Simulation summary

GGA-PBEsol gives the ZrPtSi(10-10) surface (P-62m, no. 189) (d_slab = 15.1 Å) a specific surface energy of 2.3 J/m^2. r2SCAN+SOC predicts that ZrHf₂Se (Cmcm, no. 63) has a volume per atom of 20 Å3/atom. HSE06 predicts that a thin film exposing the (110) face of MgPdAuZn (thickness t ≈ 13 Å) has a DOS within ~0.2 eV of EF of 0.335 states/eV per atom. GGA-PBEsol gives a neutral Mg monovacancy in MgGa₃ (I4/mmm, no. 139) (36 atoms/cell) a DOS within ~0.4 eV of EF of 0.389 states/eV per atom. optB86b-vdW gives neutral Fe on the Pt site in MoFe₄Pt (F-43m, no. 216) (24-atom supercell, referenced to the pure elements) (remark: doubtful: it includes the strain energy of another functional's geometry) a formation energy E_f of 1.2 eV. r²SCAN predicts that a neutral Xe interstitial in Hf₃Cu₂Zn₃ (P-62m, no. 189) (24 atoms/cell) has a maximum host-atom displacement of 2.143 Å. r²SCAN gives the Rh₄Ni₃Ge(100) surface (I4/mmm, no. 139) (d_slab = 9.5 Å) (remark: doubtful) a total magnetic moment per atom of 0.6 μB per atom. PET-MAD-S 1.6 (machine-learned potential) gives a neutral Ga monovacancy (site 6 of 6) in Ga₆P₂AsSb₃ (P1, no. 1) (24-atom supercell, referenced to the pure elements) a formation energy E_f of 2.5 eV. vdW-DF-cx gives the Ru₄Ir₄Co(100) surface (I4/mmm, no. 139) (d_slab = 8.0 Å) a total magnetic moment per atom of 0.1 μB per atom. r²SCAN predicts that SrPd₂Bi (R-3m, no. 166) has a lattice constant a of 4.743 Å and a length of lattice vector c of 15.38 Å. r²SCAN predicts that the (110) surface of Ti3Al7 (C2/m) (11.2 Å film) has an average nearest-neighbor distance ⟨dNN⟩ of 2.693 Å, an extent of the slab's atomic coordinates along the surface normal of 10.37 Å and a shortest nearest-neighbor distance of 2.598 Å. r²SCAN predicts that ZrAgAl (I4mm, no. 107) has a volume per atom of 18 Å3/atom. HSE12 gives the TaWGe(10-10) surface (P-62m, no. 189) (d_slab = 18.3 Å) a vacuum work function of 4.6 eV. r2SCAN+SOC predicts that the Ca₃PtGa₃Sn₂(10-10) surface (P-62m, no. 189) (d_slab = 12.5 Å) (remark: doubtful: it includes the strain energy of another functional's geometry) has a specific surface energy of 0.8 J/m^2. WC predicts that Ba₃Sr₃SnGeO₂ (R-3m, no. 166) (remark: doubtful: it includes the strain energy of another functional's geometry) has a formation energy referenced to the R-3m phases of Ba₃Sr₃Sn₂O₂ and Ba₃Sr₃Ge₂O₂ of 3.151 meV atom⁻¹. r²SCAN predicts that Ca₅Ge₃ (I4/mcm, no. 140) (remark: doubtful: the average over energy may be far from the value at the Fermi level itself, and can even change the other way) has a DOS within ~0.4 eV of EF of 0.467 states/eV per atom. r2SCAN+D3(BJ) gives TiWMo₂Se₄Te₄ (Cm, no. 8) an enthalpy of formation of -0.5 eV/atom. GGA-PBEsol predicts that a (010) film of Ti5In (about 12 Å thick) has a theoretical bandgap of 0.0 eV. HSE12s gives the Fe₂TlSe₂(100) surface (I4/mmm, no. 139) (d_slab = 7.2 Å) a total magnetic moment per atom of 1.4 μB per atom. HSE06 predicts that the (10-10) surface of Sc4PdNi3 (R-3m) (5.2 Å film) has a theoretical bandgap of 0.0 eV. GGA-PBEsol gives a neutral Sn interstitial in KNaSn2Cl6 (R3) (30-atom cell, from the pure elements) a formation energy E_f of 1.4 eV. GGA-PBEsol predicts that Sc incorporated on the Hf sublattice in ordered Hf₀.₂₅Zr₀.₇₅Bi (Pmmn, no. 59) (site fraction 1/4) has an energy of substitution of -0.7 eV. HSEsol predicts that the CuInGa₃(010) surface (P2₁/m, no. 11) (d_slab = 3.9 Å) (remark: doubtful) has a DOS within ~0.2 eV of EF of 0.252 states/eV per atom. GGA-PBEsol gives ordered Pd₃Te₀.₅S₀.₅ (Amm2, no. 38) a lattice constant a of 5.753 Å, a b lattice parameter of 7.953 Å, a length of lattice vector c of 5.632 Å, a ρ of 10.29 g/cm3, an average nearest-neighbor distance ⟨dNN⟩ of 2.395 Å and an average distance from Te to its 6 nearest neighbors of 2.527 Å. MS-PBEl predicts that La incorporated on the Sc sublattice (site 1 of 2) in Sc₃Te₄ (Cmmm, no. 65) (site fraction 1/12) has a DOS within ~0.4 eV of EF of 0.385 states/eV per atom. HSE06 gives C substituting for N (next to 2 Ti and 4 Zr) in HfZr4TiN6 (Pm) (1 in 12) a DOS within ~0.4 eV of EF of 0.277 states/eV per atom. rVV10 predicts that an ultrathin sheet of Ge₂Te₃ (P-31m, no. 162) (2L) (remark: doubtful) has a DOS within ~0.2 eV of EF of 0.473 states/eV per atom. r2SCAN+rVV10 predicts that a neutral Na monovacancy in NaCrSe₂ (P-3m1, no. 164) (36-atom supercell, referenced to the pure elements) has a formation energy E_f of 2.5 eV. GGA-PBEsol gives the (110) surface of TiTaMoRh (F-43m) (4.4 Å film) a specific surface energy of 2.6 J/m^2. MS0 gives Ir2Rh (I4/mmm) a DOS within ~0.2 eV of EF of 0.938 states/eV per atom and a ⟨vF⟩ of 6.321 10⁵ m/s. HSE06 gives the (110) surface of ScTiIrNi (F-43m) (10.9 Å film) (remark: doubtful: it includes the strain energy of another functional's geometry) a specific surface energy of 1.5 J/m^2. optB88-vdW gives YClBr2 (C2/m) a volume per atom of 31 Å3/atom.